{"compound": "H2ILa", "space_group": "P-3m1, no. 164", "system": "2D sheet, layer count 2", "method": "rVV10", "theoretical bandgap energy [eV]": 2.21}